First-principles data

## α-cristobalite SiO2(101) surface with a single-silanol density of 4.9 nm⁻², reaction O-SiMe3* + NH2 → O-SiMe2(CH2)* + NH3 (hydrogen abstraction by a radical; following O-H* + SiMe3(NMe2) → O-SiMe3* + HNMe2; the grafted Si is bonded to one O of the surface), 1.63 nm² surface cell
transition-state theory on ωB97M-V//r2SCAN+rVV10 with a CCSD(T) cluster correction results
remark: not checked against measurements; depends on whether the radical takes a hydrogen bond
log rate (base 10, s⁻¹ per free site) with the gas at 1 Torr as the initial state, at 100 °C: -2.2
log rate (base 10, s⁻¹ per free site) with the gas at 1 Torr as the initial state, at 200 °C: -1.1
log rate (base 10, s⁻¹ per free site) with the gas at 1 Torr as the initial state, at 300 °C: -0.3
log rate (base 10, s⁻¹ per free site) with the gas at 1 Torr as the initial state, at 400 °C: 0.3
log10[k(100 °C)/s⁻¹], starting from the adsorbed state: 3.4
log10[k(200 °C)/s⁻¹], starting from the adsorbed state: 5.5

## clean Si(001)-2×1, reaction Si2H6(g) → Si2H5* + H* (dissociative adsorption) at the two atoms of one dimer (bare Ge and bare Ge), 2.36 nm² cell
transition-state theory on rev-vdW-DF2//r2SCAN+rVV10 results
remark: r2SCAN+rVV10 missed its lab check on barriers
log rate (base 10, s⁻¹ per free site) with the gas at 1 Torr as the initial state, at 400 °C: 0.9
log rate (base 10, s⁻¹ per free site) with the gas at 1 Torr as the initial state, at 600 °C: 1.1
log rate (base 10, s⁻¹ per free site) with the gas at 1 Torr as the initial state, at 800 °C: 1.3
log rate (base 10, s⁻¹ per free site) with the gas at 1 Torr as the initial state, at 1000 °C: 1.5
log10[k(400 °C)/s⁻¹], starting from the adsorbed state: 7.6
log10[k(600 °C)/s⁻¹], starting from the adsorbed state: 8.6